crystal	space group	system	functional	remark	result	experiment
Li2BaSe2	I4/mmm	-	r2SCAN meta-GGA	-	calculated smallest direct gap 2.127 eV	-
Mn2P	P4/nmm	-	HSE06 hybrid DFT	not the ground state; doubtful	modulus of rigidity (Hill average) 49.17 GPa; E_VRH 120.0 GPa; C11 118.9 GPa; C12 35.88 GPa; C13 41.83 GPa; C33 177.7 GPa	-
HfRhPtMg	I-4m2	-	HSE06 hybrid DFT	-	calculated energy band gap 0.00 eV	-
In₄GaP₂Sb₃	R3m	+2.4% biaxial strain in the (0001) plane, other dimensions held	vdW-DF-cx	-	E_strain 12.19 meV per atom; mean in-plane normal stress in the tension-positive convention 2.506 GPa	-
GaB₃PAs₃	Cm	-	SCAN+rVV10	-	mean atomic volume 15.0 Å³/atom	-
Zr₂PdAl₃	R-3m	-	HISS	-	calculated energy band gap 0.00 eV	-
MnAl2Te4	I-42m	+2.25% shear strain between [001] and [110]	HSE06 hybrid DFT	-	mean distance to the closest neighbouring atom 2.654 Å; shortest Te–neighbor distance in the first coordination shell 2.638 Å; longest center-to-vertex distance in the Te coordination polyhedron 2.764 Å	-
wurtzite BeO	P63mc	-	DFT (PBEsol)	without LO-TO splitting	maximum zone-center phonon frequency (no LO-TO splitting) 872 1/cm	highest zone-centre phonon 1097 cm⁻¹ (bromellite, Raman)